* monoclinic Tl2TeCl2Br4(110) surface (No. 12), slab thickness = 11.9 Å: GGA-PBEsol ionization energy 6.51 eV
* tetragonal CdZn3O4(100) surface (No. 121), slab thickness = 7.0 Å: HSE06 hybrid DFT ionization energy 7.11 eV
* tetragonal Li2SrGeS4(100) surface (No. 121), slab thickness = 6.5 Å: HSE06 hybrid DFT ionization energy 7.34 eV
* Ba2CaTeO6, (110) film, about 12 Å thick, with S for the outermost O: r2SCAN meta-GGA ionization energy 4.97 eV
* trigonal Y2SSeH2(11-20) surface (No. 164), slab thickness = 5.6 Å: r2SCAN meta-GGA ionization energy 5.04 eV
* monoclinic Sr2Mn2SnO8(110) surface (No. 12), slab thickness = 10.4 Å: r2SCAN+rVV10 ionization energy 4.72 eV
* MgCdHgS3, (010) surface slab, film thickness ca. 8 Å, Miller indices {100} referred to the underlying tetragonal lattice: PBEsol+D3 ionization energy 5.91 eV
* Hf2Pt3S7Se3, point defect Va_Se^{0} (site 1 of 3) in a sheet, 30 atoms per supercell: HISS+SOC (remark: doubtful) ionization energy 6.05 eV
* rhombohedral CaTlSCl (No. 160), 2D sheet, 2 ML: HSE06 hybrid DFT (remark: doubtful) ionization energy 7.56 eV
* YBiO2I2, 2D sheet: HSE06 hybrid DFT (remark: doubtful) ionization energy 6.85 eV
* Ga4TeSeS2, 2D sheet: r2SCAN meta-GGA (remark: doubtful) ionization energy 5.58 eV
* rhombohedral Hg3ZnSe2Te2(11-20) surface (No. 160), slab thickness = 11.0 Å: GAM ionization energy 5.02 eV